Computed values

r2SCAN+rVV10 predicts that Pt2In2Te5 (P-3, No. 147) has a magnetic moment of 0.0 μB/atom. r2SCAN meta-GGA gives NaCoC (Cmce, No. 64) a magnetic moment of 0.0 μB/atom. r2SCAN meta-GGA predicts that VNiSi (P-62m) has a magnetic moment of 0.0 μB/atom. r2SCAN meta-GGA gives Y3N (P63/mmc, No. 194) a magnetic moment of 0.0 μB/atom. r2SCAN meta-GGA predicts that TiTa2AgZnSn2Ge (Pbcm, No. 57) has a magnetic moment of 0.0 μB/atom. r2SCAN+rVV10 predicts that Hg2Zn3O5 (P21, No. 4) has a magnetic moment of 0.0 μB/atom. r2SCAN+rVV10 gives WSbO5 (C2/c, No. 15) a magnetic moment of 0.0 μB/atom. r2SCAN meta-GGA gives LiBe4P3 (Cmcm, No. 63) a magnetic moment of 0.0 μB/atom. optB86b-vdW predicts that K3Cu3P2 (R-3m, No. 166) has a magnetic moment of 0.0 μB/atom. r2SCAN meta-GGA predicts that Sc2CrMoN5 (P21/c, No. 14) has a magnetic moment of 0.0 μB/atom. optB86b-vdW gives TiTl2 (P-3m1) (remark: the magnetic order is undecided) a magnetic moment of 0.3 μB/atom. r2SCAN meta-GGA predicts that CuAl3O5 (P-1, No. 2) has a magnetic moment of 0.0 μB/atom. r2SCAN+rVV10 predicts that MgCoSb6 (P-1) has a magnetic moment of 0.0 μB/atom. r2SCAN meta-GGA predicts that Mo4CH2 (Pbam, No. 55) has a magnetic moment of 0.0 μB/atom. r2SCAN meta-GGA gives AgRuTaO5 (Pca21) a magnetic moment of 0.0 μB/atom. r2SCAN meta-GGA gives Mg8GeSi3O16 (Pm, No. 6) a magnetic moment of 0.0 μB/atom. r2SCAN0 predicts that trilithium hexafluoroaluminate (P-3c1, No. 165) has a magnetic moment of 0.0 μB/atom. r2SCAN+rVV10 predicts that Au2WSiTe5 (P-1) has a magnetic moment of 0.0 μB/atom. r2SCAN meta-GGA predicts that AlNbO3 (P63/mmc, No. 194) has a magnetic moment of 0.0 μB/atom. r2SCAN meta-GGA gives V9TlSn2 (P-3c1, No. 165) a magnetic moment of 0.0 μB/atom. r2SCAN+U gives Zn4TiO5 (P-1, No. 2) a magnetic moment of 0.0 μB/atom. r2SCAN meta-GGA predicts that Ti4Mn4Al (I4mm, No. 107) has a magnetic moment of 0.0 μB/atom. r2SCAN+rVV10 predicts that Mg3O2(SeO3) (Pnma, No. 62) has a magnetic moment of 0.0 μB/atom. r2SCAN+D4 predicts that molybdenum(IV) sulfide (P63/mmc, No. 194) has a magnetic moment of 0.0 μB/atom.